DFT results

With r²SCAN+rVV10, we obtain for AgBiO2 (P21/m) a hole DOS mass m_dh of 2.6 mₑ, an effective density of states in the valence band at room temperature of 1.1e+20 cm⁻³ and a valence-band separation E_v1 − E_v2 of 0.38 eV.

Calculations on Sr2MgNi3As4 (P-4m2) with r²SCAN yield a Sr 4d PDOS at E_F (states/eV/Sr atom) of 0.16, a Ni 3d PDOS at E_F (states/eV/Ni atom) of 0.68, an As 4s PDOS at E_F (states/eV/As atom) of 0.022 and an As 4p PDOS at E_F (states/eV/As atom) of 0.33.

With r²SCAN, we obtain for tetragonal LaPtSiN (P4/nmm, tetragonal) a mean Bader basin volume V_Bader of La of 20.4 Å³, a mean Bader basin volume V_Bader of Pt of 21.4 Å³, a mean Bader basin volume V_Bader of Si of 8.5 Å³ and a mean Bader basin volume V_Bader of N of 16.7 Å³.

With r²SCAN, we obtain for tetragonal Sm2Ti2O5S2 (I4/mmm, tetragonal) an electron DOS mass m_de of 2.1 mₑ, an electron effective density of states (Nc) at room temperature of 7.5e+19 cm⁻³, an energy of the next conduction band above the lowest one of 0.02 eV, a hole effective mass m_h* of 0.73 mₑ, a hole DOS mass m_dh of 2.4 mₑ and an effective density of states in the valence band at room temperature of 9.4e+19 cm⁻³.